Computed values

crystal; symmetry; method; heat of formation [eV atom⁻¹]
Sc5OsPd4; P4/mmm; DFT-r2SCAN; -0.87
CaScPd2As2; P-3m1; PET-OMat-S (machine-learned potential); -0.98